Simulation summary

According to r2SCAN, Mg2Pd2In in R-3m has a magnitude of the Pd quadrupole coupling constant of 78.4 MHz, a highest Pd NQR frequency of 23.5 MHz, an electric field gradient Vzz at In of 9.38 ×10²¹ V/m², an EFG asymmetry parameter η at the In site of 0.00, a magnitude of the In quadrupole coupling constant of 175 MHz and a highest In NQR frequency of 29.2 MHz.
According to r²SCAN+rVV10, UOBr3 in P4_2/mnm has an electron occupation of the 6d subshell per uranium atom of 1.8, a normalized first moment of the occupied U 6d projected density of states about the VBM of -3.19 eV, an electron occupation of the 5f subshell per uranium atom of 2.7, a normalized first moment of the occupied U 5f projected density of states about the VBM of -1.35 eV, an electron occupation of the 2p subshell per oxygen atom of 4.4 and a normalized first moment of the occupied O 2p projected density of states about the VBM of -3.85 eV.